Computed values

| formula | symmetry | method | remark | result | experimental value |
|---|---|---|---|---|---|
| cubic TiSi2(BH4)4F8 | F-43m | r2SCAN+rVV10 | - | cell volume per atom 11 Å3/atom | - |
| tetragonal Ni12In2AlTe2 | I4mm | DFT (r2SCAN) | the magnetic order is undecided | site magnetic moment (max.) 0.53 μ_B; saturation magnetization 0.09 T; magnitude of the spin polarisation P at the Fermi energy 30 %; energy of the lowest non-ferromagnetic order relative to the ferromagnetic state 0.0 meV per magnetic atom | - |
| monoclinic Hf2Zr2Si7P | C2/m | DFT (r2SCAN) | - | ρ 6.38 g/cm3; formation energy ΔE_cp relative to the most competing phases 81 meV/atom; cohesive energy per atom 5.64 eV/atom; D(E_F) 0.27 per eV per atom | - |
| monoclinic La3ThO6I | C2/m | DFT (r2SCAN) | - | ⟨γ⟩_Wulff 0.43 J m-2; percentage of total facet area from the dominant form in the equilibrium morphology 37 %; Wulff shape flatness 1.35; particle elongation (Gibbs–Wulff construction) 1.37; Wulff shape sphericity Ψ 0.81; formation energy at a particle size of 5 nm -3.549 eV/atom | - |
| orthorhombic Ba2AgRuO6 | Pmc21 | DFT (r2SCAN) | - | ρ 6.77 g/cm3; cohesive energy per atom 4.75 eV/atom; D(E_F) 0.278 per eV per atom | - |
| β-PtO2 | Pnnm | DFT (r2SCAN) | - | formation enthalpy -0.6 eV/atom | PtO2 (phase not stated): formation enthalpy = -133.98 kJ/mol (298 K) |
| triclinic CaHg10TcTe4S8 | P1 | r2SCAN+rVV10 | - | bulk modulus K 38 GPa | - |
| CrSb2O6 | C2/c | r2SCAN+U | - | bulk modulus K 172 GPa | - |
| cubic DyGaO3 | Ia-3 | hybrid DFT (HSE06) | 4f levels left out | calculated lowest direct bandgap 5.20 eV | - |
| tetragonal CsZr8W44Bi8 | P4/mmm | r2SCAN+rVV10 | - | cell volume per atom 20 Å3/atom | - |
| trigonal Zr33PdAu11C30 | P31m | DFT (r2SCAN) | with spin-orbit coupling | formation energy ΔE_cp relative to the most competing phases 54 meV/atom | - |
| Ca2Cu6Pt7AuO24 | P-1 | r2SCAN+U | - | rigidity modulus 79 GPa | - |